Computed values

crystal; symmetry; case; functional; result
GaCl3; P21/c; under an applied pressure of 8 GPa; HSE06+D3(BJ); "calculated smallest direct gap 4.740 eV; hole mass (harmonic mean over directions) 1.291 m_e"
Na2KPO4; I-42m; -; r²SCAN; calculated smallest direct gap 5.319 eV